Simulation summary

At the BEEF-vdW (VASP) level, O_ads on Ru(0001) (O2 dose 3 L, dosing temperature 300 K) shows an E_ads of the last O atoms of -2.12 eV and an average adsorption energy per O atom of -2.41 eV.